Simulation summary

Task: estimate the MACE-MPA-0 (machine-learned potential) result for Cd1 Mg2 Se4 Zn1 [Cm].
Answer: heat of formation -0.96 eV per atom

Task: estimate the rVV10 result for As1 Ca2 Hg2 Sb1 [P4mm].
Answer: heat of formation -0.53 eV per atom

Task: estimate the LAK result for Hf1 S2 Se2 Sn1 [P2/m] (remark: doubtful: it includes the strain energy of another functional's geometry).
Answer: heat of formation -0.99 eV per atom

Experiment gives TiC (Fm-3m) a formation enthalpy of -183.4 kJ/mol (298 K).
Task: estimate the GGA-PBE result for rocksalt titanium(IV) carbide [Fm-3m].
Answer: heat of formation -0.89 eV per atom

Task: estimate the r²SCAN result for Hf4PtS2Se8 [P3m1] (remark: doubtful: it includes the strain energy of another functional's geometry).
Answer: heat of formation -1.39 eV per atom

Q: What does MACE-MPA-0 (machine-learned potential) give for Mn1 Ni2 Pt1 [Pmmm]?
A: The heat of formation is -0.13 eV per atom.

Task: estimate the GGA-PBEsol result for Mn1 P1 Pt1 [F-43m].
Answer: heat of formation -0.22 eV per atom

Task: estimate the SevenNet-0 (machine-learned potential) result for Ag1 F1 S1 Sr1 [P4/nmm].
Answer: heat of formation -2.02 eV per atom

Q: What does PET-OMat-S (machine-learned potential) give for C1 N2 Nb3 [Immm]?
A: The heat of formation is -0.83 eV per atom.

Q: What does GGA-PBE give for NaSrLaWO6 [F-43m]?
A: The heat of formation is -2.58 eV per atom.

Q: What does SevenNet-l3i5 (machine-learned potential) give for C2 Ge1 La6 Zn1 [P4/mmm]?
A: The heat of formation is -0.28 eV per atom.

Task: estimate the PBE+D3 result for Ga6AlSb7 [R3m] (remark: doubtful: it includes the strain energy of another functional's geometry).
Answer: heat of formation -0.17 eV per atom

Q: What does r²SCAN give for BeSiP2 [P-6m2] (remark: doubtful: it includes the strain energy of another functional's geometry)?
A: The heat of formation is 0.45 eV per atom.

Task: estimate the SCAN result for Al1 Lu1 O8 Ta2 [P2].
Answer: heat of formation -3.35 eV per atom

Task: estimate the GGA-PBE result for Zr2TaMoC4 [C2/m].
Answer: heat of formation -0.65 eV per atom

Q: What does SevenNet-l3i5+D3(BJ) (machine-learned potential) give for Ge3 O8 Zr1 [C222]?
A: The heat of formation is -1.99 eV per atom.

In the lab, TiO2 (phase not stated) shows a formation enthalpy of -944.7 kJ/mol (298 K).
Task: estimate the SevenNet-0 (machine-learned potential) result for titanium(IV) oxide (TiO2) [P3121].
Answer: heat of formation -3.05 eV per atom

Q: What does LDA give for MgScAgTl [F-43m]?
A: The heat of formation is -0.34 eV per atom.

Task: estimate the SevenNet-0 (machine-learned potential) result for Al6 Ni3 Pt1 Rh2 [Pmm2] (remark: doubtful: it relaxed to a cell whose proportions differ from the given one's by over 8%).
Answer: heat of formation -0.85 eV per atom

Task: estimate the GGA-PBE result for PbSi3O8 [Immm] (remark: doubtful: it includes the strain energy of another functional's geometry).
Answer: heat of formation -1.96 eV per atom

Task: estimate the SevenNet-l3i5+D3(BJ) (machine-learned potential) result for C2 N4 Si1 [Pm].
Answer: heat of formation 0.14 eV per atom

Task: estimate the GGA-PBE result for Cl5 Cs3 Zn1 [I4/mcm] (remark: doubtful: it includes the strain energy of another functional's geometry).
Answer: heat of formation -1.80 eV per atom

Task: estimate the GGA-PBE result for B6 Dy1 Fe6 Ni6 [C2/m].
Answer: heat of formation -0.31 eV per atom

Q: What does GGA-PBE give for Ga4NP2As [R3m]?
A: The heat of formation is -0.25 eV per atom.

Q: What does PBE+U give for EuRu4Sb12 [Im-3]?
A: The heat of formation is -0.30 eV per atom.

Task: estimate the r²SCAN+rVV10 result for Pt4Se7Te [Cm] (remark: doubtful: it includes the strain energy of another functional's geometry).
Answer: heat of formation -0.44 eV per atom

Q: What does GGA-PBEsol give for Au1 In8 Sb1 [C222] (remark: doubtful: it includes the strain energy of another functional's geometry)?
A: The heat of formation is -0.05 eV per atom.

Task: estimate the rSCAN result for Cl12 Cs4 Hf1 Sn1 [R-3m] (remark: doubtful: it includes the strain energy of another functional's geometry).
Answer: heat of formation -2.05 eV per atom

Q: What does MACE-MPA-0 (machine-learned potential) give for ZnSiN2 [P3m1]?
A: The heat of formation is -0.54 eV per atom.

Experimentally, GeTe (R3m) has a formation enthalpy of -7.8 kcal/mol (298 K).
Q: What does GGA-PBEsol give for cubic GeTe [Fm-3m]?
A: The heat of formation is -0.09 eV per atom.

Q: What does GGA-PBEsol give for NbWS4 [Cmmm]?
A: The heat of formation is -0.72 eV per atom.

Task: estimate the PET-OMAD-S (machine-learned potential) result for SiPb [I-4m2].
Answer: heat of formation 0.50 eV per atom